Calculated properties

crystal; space group; case; method; remark; vacuum work function [eV]
FeRh2Al8; -; (001)-cut slab, film thickness ~11 Å, plane indexed on the ordered lattice, In replacing the outermost Al atoms; DFT (r2SCAN); doubtful; 4.42
orthorhombic CaNiIn2(001) slab; Cmcm; 7.5 Å slab; DFT (r2SCAN); -; 3.96
orthorhombic Zr2AuC(100) slab; Cmcm; 6.5 Å slab; hybrid DFT (HSE06); -; 3.41
Hf2Co2In; -; (100) film, about 7 Å thick (on the ordered crystal's own axes), with Ni for the outermost Co; DFT (r2SCAN); -; 3.88
ScZr8; -; (10-10)-cut slab, ~7 Å slab cut parallel to the {11-20} planes of the hexagonal parent structure; hybrid DFT (HSE06); -; 4.27
orthorhombic TiRu3P2(010) slab; Pmc2_1; 6.8 Å slab; DFT (PBEsol); -; 3.92
tetragonal SrRhGe3(100) slab; I4mm; 4.4 Å slab; MGGAC; -; 3.98
tetragonal HfZr4Ag(110) slab; P4/mmm; 8.8 Å slab; hybrid DFT (HSE06); -; 3.79